ZnMnO3 (zinc manganese oxide) (space group No. 148), (10-17) surface, top layer O, then ZnO and Mn
functional: r2SCAN+U
site-projected magnetic moment of the outermost Mn atoms: 2.61 Bohr magnetons